Task: estimate the r2SCAN+SOC result for ScZrV$_2$Bi$_2$ (#107) (constrained to the ScZrV$_2$Sb$_2$ lattice).
Answer: N(E) within ~0.2 eV of E$_F$ 0.547 states/eV per atom